Simulation summary

potassium chloroaurate (KAuCl₄) (#15) | r²SCAN | mean distance d_avg of the 10 nearest atoms from the K site: 3.415 Å